Simulation summary

1. silicon carbodiimide nitride (Si2CN4) (space group Aea2), substitutional Er on the Si site: DD-RSH-CAM nearest-neighbor Er-N distance (charge state -1) 2.17 Å, displacement of Er from the lattice site in charge state -1 0.53 Å